Calculated properties

[GGA-PBEsol] YInAl2O6 in P-3m1: mean atomic volume = 11.3 Å^3/atom